DFT results

At the HSE06 hybrid DFT level, interstitial H near the interface of HfO2 on In-terminated InAs(001) (4.7 Å into the amorphous HfO2 from interface 2, the lower cation-terminated (001) face of InAs against HfO2, bonded to 1 O at charge +1, bonded to 2 Hf at charge -1) (remark: one site in one model; shallow levels aren't counted) shows a stable charge state q for E_F anywhere in the InAs band gap of 1 e.